First-principles data

Calculations on Ca2MgAg2 in P4/mbm with r²SCAN yield a L* of 91, a CIELAB a* (+ red, − green) of -2, a yellowness (b*) of 7 and a CIELAB chroma C* of 7.

Calculations on Ti4InC2S in P-6m2 with r²SCAN yield a L* of 76, a CIELAB a* (+ red, − green) of 0.00, a yellowness (b*) of 8 and a CIELAB chroma C* of 8.

Calculations on elemental rubidium (Rb) in I4/mmm with r²SCAN yield a L* of 93, a CIELAB a* (+ red, − green) of -1, a yellowness (b*) of 6 and a CIELAB chroma C* of 6.

Calculations on Sr$_{2}$Al$_{3}$Ge in Pmm2 with r²SCAN yield a L* of 73, a CIELAB a* (+ red, − green) of 0.00, a yellowness (b*) of 4 and a CIELAB chroma C* of 4.

Calculations on MgRhPdGe in F$\bar{4}$3m with r²SCAN yield a L* of 67, a CIELAB a* (+ red, − green) of 1, a yellowness (b*) of 2 and a CIELAB chroma C* of 2.

With r²SCAN, we obtain for Zr$_{2}$MoSi$_{2}$ in P4/mbm a L* of 77, a CIELAB a* (+ red, − green) of -2, a yellowness (b*) of 3 and a CIELAB chroma C* of 4.

Calculations on Ba6Pd2HBr3 in C2/m with r2SCAN+rVV10 yield a L* of 53, a CIELAB a* (+ red, − green) of 1, a yellowness (b*) of 5 and a CIELAB chroma C* of 5.

Calculations on Ni$_{9}$AlSb$_{2}$ in P4/mmm with r²SCAN yield a L* of 84, a CIELAB a* (+ red, − green) of 0.00, a yellowness (b*) of 10 and a CIELAB chroma C* of 10.